Q: What does r2SCAN give for KFeTi2Se4 (R-3m)?
A: The formation energy is -1.10 eV per atom.

Q: What does r2SCAN+U give for Cr4B6O15 (P21) (remark: the magnetic order is undecided)?
A: The largest atomic moment is 2.37 μB, the magnetisation is 0.00 T and the lead of parallel spins over the best other order is -34 meV per magnetic atom.

Q: What does G0W0 with the Bethe-Salpeter equation (from r2SCAN) give for Sr2MgP2 (Cmc21)?
A: The energy of the lowest direct exciton by G0W0 and the Bethe-Salpeter equation is 2.36 eV and the calculated binding energy of the exciton that the optical gap counts is 0.22 eV.

Task: estimate the r2SCAN+rVV10 result for Ba2EuBiO6 (P-1).
Answer: formation energy -2.56 eV per atom

Q: What does r2SCAN give for La2AgO4 (Cmce)?
A: The density is 6.88 g/cm³, the energy above competing phases is -13 meV/atom, the cohesive energy is 5.89 eV/atom and the states at Fermi level is 0.11 per eV per atom.

Task: estimate the PBE result for K5Te3 (I4/m).
Answer: formation energy -0.97 eV per atom

Task: estimate the r2SCAN+rVV10 result for K2Nb2O5S (P4mm).
Answer: formation energy -2.51 eV per atom

Task: estimate the r2SCAN+rVV10 result for Pt2RhTe4 (R-3m).
Answer: volume 23.3 Å³ per atom

Task: estimate the r2SCAN result for KNaCd2P2 (Pnnm).
Answer: calculated least direct gap 0.60 eV

Task: estimate the r2SCAN result for L21 Ru2NbGa.
Answer: ratio of the density of states at the Fermi level to its mean on the emptier side 0.090 and mean density of states on the emptier side 0.47 per eV per atom

Q: What does r2SCAN give for MgAgAu (P63/mmc)?
A: The density is 10.35 g/cm³, the energy above competing phases is 38 meV/atom, the cohesive energy is 3.04 eV/atom and the states at Fermi level is 0.29 per eV per atom.

Task: estimate the r2SCAN+rVV10 result for YMnB (P4/nmm) (remark: the magnetic order is undecided).
Answer: magnetic moment 0.69 μB per atom

Task: estimate the r2SCAN+rVV10 result for NbMo3Co3 (P-6m2).
Answer: volume 13.6 Å³ per atom

Task: estimate the r2SCAN+rVV10 result for CaAlGeH (R-3m).
Answer: density 3.14 g/cm³, energy above competing phases 40 meV/atom and cohesive energy 3.61 eV/atom

Q: What does r2SCAN+U give for cubic perovskite SrFeO3 (Pm-3m)?
A: The shear modulus is 102.5 GPa and the Young's modulus is 255 GPa.

Q: What does PBE give for AgAsS2 (C2/c)?
A: The magnetic moment is 0.00 μB per atom.

Task: estimate the r2SCAN result for CeTh3O8 (I4/mmm).
Answer: density 9.30 g/cm³, energy above competing phases 6 meV/atom and cohesive energy 7.78 eV/atom

Task: estimate the r2SCAN result for U2Al3C4 (P63/mmc).
Answer: volume 13.2 Å³ per atom

Task: estimate the r2SCAN+rVV10 result for CsReCl4 (I4/mcm).
Answer: largest atomic moment 2.34 μB, magnetisation 0.00 T and lead of parallel spins over the best other order -53 meV per magnetic atom

Q: What does r2SCAN+rVV10 give for Rb2TlInTe4 (I-4)?
A: The calculated band gap is 0.96 eV.

Q: What does HSE06 give for LiAuF4 (P21/c)?
A: The calculated least direct gap is 4.40 eV.

Task: estimate the r2SCAN+D4 result for Bi2OS2 (P4/nmm).
Answer: magnetic moment 0.00 μB per atom

Task: estimate the r2SCAN+D4 result for La4O4Se3 (C2/m).
Answer: formation energy -3.16 eV per atom

Task: estimate the r2SCAN+U result for Mg3NiO4 (Pm-3m).
Answer: formation energy -2.61 eV per atom

Q: What does HSE06 give for CaMg2As2 (P-3m1)?
A: The calculated least direct gap is 2.42 eV.

Q: What does r2SCAN+rVV10 give for Cs6GaSb3 (P21/m)?
A: The formation energy is -0.63 eV per atom.

Task: estimate the r2SCAN result for Ce2Ni2In (P4/mbm).
Answer: formation energy -0.45 eV per atom

Q: What does r2SCAN give for Heusler Co2MnSb (Fm-3m)?
A: The shear modulus is 89 GPa and the Young's modulus is 231 GPa.

Q: What does PBE give for LiYMgNiAl2 (Cmcm)?
A: The volume is 19.0 Å³ per atom.

Task: estimate the r2SCAN result for MoRu2H3 (P3m1).
Answer: bulk modulus 281 GPa

Task: estimate the r2SCAN result for Li3SbO4 (C2/c).
Answer: calculated band gap 3.73 eV

Task: estimate the r2SCAN+D4 result for C4O2N4S2 (C2/m).
Answer: calculated least direct gap 2.82 eV